Calculated properties

At the DFT-PBE level, Co3Ni (P6_3/mmc) shows a maximum on-site magnetic moment of 1.73 μ_B, a magnetisation μ0M of 1.50 T, a spin polarization ratio at the Fermi energy (absolute value) of 53 % and an energy advantage of parallel spin alignment over the best alternative arrangement of 97 meV per magnetic atom.

At the DFT (r2SCAN) level, Mn2FeBe3 (P-3m1) shows a formation energy from the elements of -0.1 eV/atom.

According to r²SCAN+rVV10, Na-ordered P2-NaCo2O4 (Pmmn) has a mass per unit volume of 4.63 g/cm3, a formation energy with respect to competing phases of -5 meV per atom, a cohesive energy of 4.71 eV/atom and an electronic DOS g(EF) of 0.27 per eV per atom.

At the DFT (r2SCAN) level, LuPdP (P-62m) shows a formation energy from the elements of -1.3 eV/atom.

According to DFT (r2SCAN), KCr(CO3)2 (R-3) (remark: the magnetic order is undecided) has a magnetic moment per atom of 0.3 μB per atom.

According to r²SCAN+rVV10, PO2Br (Cc) has a mass per unit volume of 2.90 g/cm3 and a cohesive energy of 4.24 eV/atom.

At the hybrid DFT (HSE06) level, LaTiTaO6 (P-31c) shows a computed Eg (direct) of 5.29 eV.

According to DFT-PBE, Tl3GaF6 (R-3) has an atomic volume of 19 Å³ per atom.

At the DFT (r2SCAN) level, CsMn2Te2 (Fmmm) shows an atomic volume of 31 Å³ per atom.

At the DFT (r2SCAN) level, BaCdSi2O6 (C2/c) shows an atomic volume of 13 Å³ per atom.

At the DFT (r2SCAN) level, NbFeGe (P-62m) shows a formation energy from the elements of -0.3 eV/atom.

At the DFT (r2SCAN) level, KLiWO4 (P6_3) shows a magnetic moment per atom of 0.0 μB per atom.

According to DFT (r2SCAN), BeNi2F6 (P42/mnm) has a formation energy from the elements of -2.6 eV/atom.

At the DFT (r2SCAN) level, Ag3O4 (P2_1/c) shows a formation energy from the elements of -0.1 eV/atom.

According to DFT (r2SCAN), LiSiB (F-43m) has a mass per unit volume of 2.28 g/cm3 and a cohesive energy of 3.92 eV/atom.

According to r²SCAN+rVV10, Li4VO2F3 (P6_3/mmc) has a mass per unit volume of 3.57 g/cm3, a formation energy with respect to competing phases of 6 meV per atom and a cohesive energy of 4.95 eV/atom.

According to hybrid DFT (HSE06), LuAlO3 (P6_3cm) has an atomic volume of 11 Å³ per atom.

According to r²SCAN+rVV10, Fr3AlCl6 (P2_1/m) has an atomic volume of 34 Å³ per atom.

According to HSEsol, KSr3SnCl3 (Pm-3m) has a computed Eg (direct) of 0.57 eV, a computed Eg (with SOC) of 0.46 eV, a mass per unit volume of 3.40 g/cm3 and a formation energy with respect to competing phases of 60 meV per atom.

According to an optimally tuned hybrid (PBE-based, with a spin-orbit correction), LiYTe2 (Fd-3m) has a computed lowest direct band gap minus fundamental band gap from the optimally tuned hybrid of 0.00 eV.

According to DFT (r2SCAN), CaCu5-type LaNi5 has a maximum on-site magnetic moment of 0.49 μ_B, a magnetisation μ0M of 0.25 T, a spin polarization ratio at the Fermi energy (absolute value) of 56 % and an energy advantage of parallel spin alignment over the best alternative arrangement of 26 meV per magnetic atom.

According to r²SCAN+rVV10, CoCrO3 (R3c) has a magnetic moment per atom of 0.6 μB per atom.

According to r²SCANh, Sr2SnSiO6 (Fm-3m) has a computed electronic band gap of 3.7 eV.

According to r²SCANh, FeVO3 (R-3) has an atomic volume of 10 Å³ per atom.

According to r²SCAN+U, CsNi2F8 (P2/m) has an atomic volume of 16 Å³ per atom.

At the DFT (r2SCAN) level, CaSb2 (P2_1/m) shows a mass per unit volume of 5.34 g/cm3, a formation energy with respect to competing phases of 17 meV per atom, a cohesive energy of 3.10 eV/atom and an electronic DOS g(EF) of 0.082 per eV per atom.

At the r²SCAN+rVV10 level, SnReF8 (P4/mmm) shows a mass per unit volume of 6.18 g/cm3 and a cohesive energy of 4.27 eV/atom.

According to r²SCAN+rVV10, Rb2TcI6 (Fm-3m) has a mass per unit volume of 4.80 g/cm3, a formation energy with respect to competing phases of -53 meV per atom and a cohesive energy of 2.82 eV/atom.

According to r²SCAN+rVV10, KPbBi (Pnma) has an atomic volume of 37 Å³ per atom.

According to DFT (r2SCAN), CsSbCl6 (R-3) has a formation energy from the elements of -1.3 eV/atom.

At the DFT (r2SCAN) level, Li5LuS4 (P-42m) shows a mass per unit volume of 2.94 g/cm3, a formation energy with respect to competing phases of 125 meV per atom and a cohesive energy of 4.02 eV/atom.

At the hybrid DFT (HSE06) level, Cs2SrPbSn3 (P2_1/m) shows a computed electronic band gap of 1.1 eV.